First-principles data

| crystal | symmetry | functional | number of electrons in occupied 5s states per In atom | mean energy of the filled indium 5s states measured from the Fermi level [eV] | number of electrons in occupied 5p states per In atom | mean energy of the filled indium 5p states measured from the Fermi level [eV] |
|---|---|---|---|---|---|---|
| Sc3NiRh2In3 | P-62m | DFT (r2SCAN) | 1.2 | -5.94 | 2.4 | -2.76 |